DFT results

Compound & Symmetry & Case & Functional & Remark & Result \\
\hline
hexagonal gallium nitride GaN & P6$_{3}$mc, No. 186 & WZ structure, constant hydrostatic P = 8 GPa, (0001)[1-100] shear loading, other σ$_{ij}$ relaxed, stress and strain referenced to the unsheared crystal at P & r2SCAN meta-GGA & - & true shear stress at a shear strain of 21% 17.0 GPa; true shear stress at a shear strain of 24.5% 18.6 GPa; true shear stress at a shear strain of 28% 19.9 GPa; true shear stress at a shear strain of 31.5% 20.7 GPa; true shear stress at a shear strain of 35% 20.4 GPa \\
cubic cobalt silicide CoSi$_{2}$ & Fm-3m, No. 225 & fluorite, sheared on the (001) plane in the [110] direction, all other stresses relaxed to zero & RPBE & - & true shear stress at a shear strain of 1.4% 1.21 GPa; true shear stress at a shear strain of 3.5% 2.99 GPa; true shear stress at a shear strain of 7% 5.69 GPa; true shear stress at a shear strain of 10.5% 7.51 GPa \\
Si & Fd-3m & in shear on (111) along [-1-12], other stresses relaxed & RPBE & past the first instability in r2SCAN & true shear stress at a shear strain of 24.5% 11.7 GPa; true shear stress at a shear strain of 26.2% 11.4 GPa; true shear stress at a shear strain of 28% 10.5 GPa \\
cubic titanium nitride TiN & Fm-3m, No. 225 & under (110)[001] shear, all other stress components relaxed & DFT (PBEsol) & - & true shear stress at a shear strain of 21% 37.2 GPa; true shear stress at a shear strain of 24.5% 43.4 GPa; true shear stress at a shear strain of 28% 49.2 GPa \\
aluminum nitride AlN & P6$_{3}$mc, No. 186 & ordered Ca-for-Al substitution (1 per 8 Al sites), wurtzite structure, neutral Al7CaN8 cell of symmetry Cm, in shear on (10-10) along [-12-10], other stresses relaxed & r2SCAN meta-GGA & the cell distorts with no load, and only one orientation of that was followed & true shear stress at a shear strain of 1.4% 1.33 GPa; true shear stress at a shear strain of 3.5% 3.28 GPa; true shear stress at a shear strain of 7% 6.24 GPa; true shear stress at a shear strain of 10.5% 8.66 GPa; true shear stress at a shear strain of 14% 10.4 GPa; true shear stress at a shear strain of 17.5% 11.6 GPa \\
cubic indium phosphide InP & F-43m, No. 216 & under (111)[11-2] shear, all other stress components relaxed & r2SCAN meta-GGA & - & true shear stress at a shear strain of 42% 4.71 GPa; true shear stress at a shear strain of 45.5% 4.59 GPa \\
cubic calcium fluoride CaF$_{2}$ & Fm-3m, No. 225 & fluorite, sheared on the (001) plane in the [100] direction, all other stresses relaxed to zero & DFT (PBEsol) & past the first instability in r2SCAN & true shear stress at a shear strain of 45.5% 9.89 GPa; true shear stress at a shear strain of 49% 9.55 GPa \\
cubic Pt & Fm-3m, No. 225 & under (111)[11-2] shear, all other stress components relaxed & DFT (PBEsol) & sensitive to the electronic smearing & true shear stress at a shear strain of 10.5% 1.25 GPa \\